With rVV10+SOC, we obtain for Pb2SrTe3 (space group P-3m1) (same cell size and shape as SrSn2Te3) a hole eff. mass (directional harmonic avg.) of 0.102 m_e, a polycrystalline shear modulus in the Voigt-Reuss-Hill approximation of 22.40 GPa, an E_VRH of 57.35 GPa, a C11 of 71.69 GPa and a C12 of 22.24 GPa.
With DFT-PBEsol, we obtain for ordered Ti0.5Hf2.5Ta2 (space group P4/mmm) (remark: without LO-TO splitting) a top zone-centre optical mode of 194 1/cm.
Calculations on C10H10F4N2Zn (space group P21/c) with OFR2 yield a theoretical direct band gap of 2.667 eV.
Calculations on Cs3NaAu2Sb2 (space group Pm) with PBEsol+D3 yield an electron effective mass m* of 0.50 m_e.
With SCC-DFTB+LJ (tight binding), we obtain for C15H10O2 (space group P-1) (P = 0.5 GPa) a theoretical direct band gap of 2.274 eV.
Measurements on unstrained PdMn (CuAuI type, P4/mmm) find an ordered moment of 4.4 μB (for Mn, 298 K, neutron diffraction). Calculations on PdMn (space group P4/mmm) (+2% (001) biaxial strain) with DFT (LDA) (remark: not the ground state) yield a density of states within about 0.2 eV of the Fermi energy of 0.678 states/eV per atom, an average band velocity magnitude at E_F of 4.570 10⁵ m/s, a spin polarisation near the Fermi level of -53.01 %, a largest atomic spin magnetic moment of 3.648 μB and a mean biaxial stress (tension positive) of 1.829 GPa.
Calculations on MgAu2SiSeTe3 (space group P1) with DFT (LDA) yield a theoretical direct band gap of 1.048 eV.
With hybrid DFT (HSE06), we obtain for CuLiK4AsSb (space group Cm) a theoretical VBM–CBM gap of 1.57 eV.